Simulation summary

YNi2Si2 in I4/mmm by MS2 => electronic density of states near the Fermi level (within about 0.2 eV) 0.608 states/eV per atom
CdSn3S4 in P4mm by LDA (remark: doubtful) => electronic density of states near the Fermi level (within about 0.2 eV) 0.180 states/eV per atom
CuGeSb2S5 in P3m1 by LDA => electronic density of states near the Fermi level (within about 0.2 eV) 0.461 states/eV per atom
AsSb3 in Cm, -1% biaxial strain in the (100) plane by rVV10 => electronic density of states near the Fermi level (within about 0.2 eV) 0.119 states/eV per atom